| crystal | method | stretched Pt-C bond length in the TS geometry (bond breaking) [Å] | C-H separation at the saddle point for the nascent bond [Å] | ν_imag of the transition state (magnitude, slab frozen) [cm⁻¹] | net atomic Bader charges summed over the adsorbate in the transition state [e] | ΔE_ZPE‡ for the forward reaction [eV] |
|---|---|---|---|---|---|---|
| Pt(CH3)2(CO)2_ads + H_ads → Pt(CH3)(CO)2_ads + CH4_ads over PtSi(011) with Si termination (cell axes b < a < c) | rev-vdW-DF2 | 2.34 | 1.61 | 1094 | -0.72 | -0.05 |